Computed values

An interstitial Ne atom in Ni8Pd3As4 [Fm-3m] was studied in r2SCAN, where its lattice volume expansion due to a single neon interstitial equals 14.8 Å^3 and its change in total magnetization of the cell upon insertion of one Ne atom equals 0.00 μ_B.